compound & space group & system & method & remark & result \\
\hline
amorphous In-Zn oxide (In:Zn = 1:5) & - & O atom (neighbours Zn at 1.98 Å (which has 4 O), Zn at 2.00 Å (4 O), Zn at 2.11 Å (2 O), In at 2.11 Å (5 O); H at 2.30 Å; 2.3 Å from the defect) at an O vacancy with one H 2.3 Å away (charge -1; as H on metal; the missing O was bonded to 1 In and 4 Zn; the metals nearest to the vacant site are Zn at 1.5 Å, Zn at 1.7 Å, Zn at 2.0 Å, Zn at 2.4 Å and In at 2.4 Å) & r2SCAN & not checked against measurements; a learned potential made the glass; it may ionize in a larger cell; metals trap two of the electrons, and in HSE06 such forms are almost never as stable as charge +1; without the cell's charged background, about 0.2 eV higher per unit of positive charge; with the core hole its sign may differ & initial-state O 1s binding-energy shift (relative to its element's mean in the defect-free film) 0.30 eV; initial-state O 1s binding-energy shift (relative to the same atom without the defect) -0.49 eV \\
chlorine adatom defect on an unsupported 2H-MoS$_{2}$ monolayer with 4% in-plane biaxial tensile strain & - & - & r2SCAN+rVV10 & not checked against measurements & binding energy of the free neutral atom to the sheet (positive if bound) 0.88 eV \\
Ru(EtCp)2 adsorbed on fluorinated rutile SnO2(110), with 4.7 terminal F and 4.7 bridging F per nm² & - & coverage 0.78 per nm², intact & r2SCAN+rVV10 & not checked against measurements; the gap nearly closes, so it's sensitive to the cell and method; depends on the slab's thickness & adsorption energy (negative if bound) -1.78 eV \\
the aqueous conversion of [RuO2(C4H4O6)(H2O)] (trigonal bipyramidal, triplet, ligand bound by 1 alcohol O and 1 carboxyl O, protonated at alcohol O and carboxyl O) to [RuO(C4H5O6)(OH)3] (square pyramidal, singlet, ligand bound by 1 alcohol O, protonated at alcohol O and carboxyl O ×2) & - & balanced by liquid water; ligand, in any protonation state: L-tartrate & r2SCAN-D4/SMD//B3LYP-D4 with no outer waters & not checked against measurements & standard Gibbs energy change at 25 °C 10.1 kJ/mol \\
In-Ga-O in the amorphous phase (In:Ga at. ratio 2:1) & - & O atom (bonded to 1 In and 2 Ga; 3.12 Å from the defect) at an O vacancy (charge 0; the missing O was bonded to 4 In; nearest metals In at 1.8 Å, In at 2.1 Å, In at 2.3 Å, In at 2.7 Å and Ga at 3.7 Å) & r2SCAN & such values missed their lab check; a learned potential made the glass & quadrupole coupling C_Q of ¹⁷O 5.70 MHz; field-gradient asymmetry η 0.11 \\
aqueous [Bi(C2HO4)(H2O)6]²⁺ & - & dodecahedral, singlet, ligand bound by 2 carboxyl O, protonated at carboxyl O; ligand, in any protonation state: oxalate & B3LYP-D4/C-PCM with 12 explicit outer waters & - & mean bond length from Bi to the ligand's carboxyl O 2.516 Å; mean bond length from Bi to water 2.536 Å; number of hydrogen bonds donated to the outer waters 12; number of hydrogen bonds accepted from the outer waters 7 \\
m-ZrO$_{2}$ & - & complex of a Hf dopant on a Zr site and a Ti dopant on a Zr site, charge -2, spin 1, about C1 symmetry & HSE06 & - & net spin on all the Hf atoms 0.01 electrons; net spin on all the O atoms 0.26 electrons; net spin on all the Ti atoms 1.59 electrons; net spin on all the Zr atoms 0.14 electrons \\
Fe on In's site near the interface of amorphous HfO2 on amorphous In2O3 & - & 3.0 Å into the amorphous In2O3 from interface 1 & r2SCAN & one site in one model; one charge is only metastable; the glass itself may hold the carrier; includes a wider rearrangement of the stack; involves a charge at which the stack's own anions bond to each other & transition level above valence band of amorphous In2O3 (+4/+3) -0.43 eV \\
Si on Hf's site near the interface of monoclinic HfO2(001) on amorphous SiO2 & - & 5.8 Å into the monoclinic HfO2 from interface 1, at a site bonded to 7 O & HSE06 & one site in one model; includes a wider rearrangement of the stack; involves a charge at which the stack's own anions bond to each other; its depth differs with its charge; this method missed its lab check & effective correlation energy U (charge +1) -0.65 eV \\
In-Ga-O in the amorphous phase (In:Ga at. ratio 1:1) & - & In atom (bonded to 5 O; to 6 O without the defect; 3.68 Å from the defect) at interstitial H (charge -1; as a hydroxyl; nearest metals In at 2.4 Å, Ga at 2.4 Å, Ga at 2.5 Å, Ga at 2.8 Å and Ga at 3.1 Å) & r2SCAN & not checked against measurements; a learned potential made the glass; it may ionize in a larger cell; metals trap two of the electrons, and in HSE06 such forms are almost never as stable as charge +1; without the cell's charged background, about 0.2 eV higher per unit of positive charge; with the core hole its sign may differ & initial-state In 1s binding-energy shift (relative to its element's mean in the defect-free film) -0.01 eV; initial-state In 1s binding-energy shift (relative to the same atom without the defect) 0.38 eV \\
amorphous In-Zn oxide (In:Zn = 5:1) & - & O atom (neighbours In at 2.09 Å (which has 5 O), In at 2.19 Å (5 O), In at 2.25 Å (6 O)), defect-free, quenched sample 5, 1 eV broadening, energy scale calibrated to ZnO's measured peak & r2SCAN with a full core hole & such values missed their lab check; a learned potential made the glass & onset of the O K-edge absorption (where the cross-section reaches 0.25 Mb) 531.01 eV; centroid of the O K-edge absorption (over 528 to 548 eV) 537.80 eV; peak energy of the O K-edge absorption (1st of 4 peaks) 532.6 eV; peak energy of the O K-edge absorption (2nd of 4 peaks) 535.1 eV; peak energy of the O K-edge absorption (3rd of 4 peaks) 538.9 eV; peak energy of the O K-edge absorption (4th of 4 peaks) 543.6 eV \\
rhombohedral LaAlO3 & R-3c & N on O's site next to Si on Al's site, in its lowest form at each charge & HSE06 & rough, as the host's stress is far from linear; the supercell may bias an open shell's anisotropy; not checked against measurements & transition level above the valence band top at a hydrostatic volume change of -1.5% (+1/0) 1.702 eV; transition level above the valence band top at a hydrostatic volume change of +1.5% (+1/0) 1.725 eV; transition level above the valence band top at +2% biaxial strain in the (001) plane (+1/0) 1.677 eV; transition level above the valence band top at -1% strain under uniaxial stress along [100] in the most favourable orientation (+1/0) 1.633 eV; transition level above the valence band top at +1% strain under uniaxial stress along [100] in the most favourable orientation (+1/0) 1.701 eV \\